{"compound": "intermetallic Ru2PtAg", "space_group": "Pmmm", "method": "optB88-vdW", "enthalpy of formation [eV per atom]": 0.4}
{"compound": "Rb4AuBr2Cl", "space_group": "P2/m", "method": "r²SCAN", "remark": "doubtful", "electron effective mass m* [m_0]": 0.91}